First-principles data

| formula | symmetry | method | net magnetic moment μ [μ_B/atom] |
|---|---|---|---|
| PdRh2Se4 | Fd-3m, No. 227 | r2SCAN+rVV10 | 0.00 |
| Hf5O2 | C2/c, No. 15 | r2SCAN+rVV10 | 0.00 |
| Hg3TeS2 | C2 | r2SCANh | 0.00 |
| Al11Mg17Tl | Cm, No. 8 | DFT-r2SCAN | 0.00 |
| AlFe6Ga2 | C2/m, No. 12 | DFT-r2SCAN | 1.68 |
| Ge4HfNi6 | P-6m2, No. 187 | DFT-r2SCAN | 0.00 |
| diaspore (AlO(OH)) | Pnma | r2SCAN+rVV10 | 0.00 |
| BHKO9P2Sc | P-1, No. 2 | DFT-r2SCAN | 0.00 |
| HgMg4Se5 | R3m, No. 160 | r2SCAN+rVV10 | 0.00 |
| MnSc2O4 | Imma | DFT-r2SCAN | 0.00 |
| KLiO | Cmce | DFT-r2SCAN | 0.00 |
| B26N27Pd | P1, No. 1 | r2SCAN+rVV10 | 0.00 |
| AlFe5Mn2 | P4/mmm, No. 123 | DFT-r2SCAN | 1.36 |
| glaucochroite (CaMnO4Si) | - | DFT-HSE06 | 0.00 |
| HfZr3 | P63/mmc | r2SCAN+rVV10 | 0.00 |
| Al16MgNi7O32 | Cm, No. 8 | r2SCAN+U | 0.04 |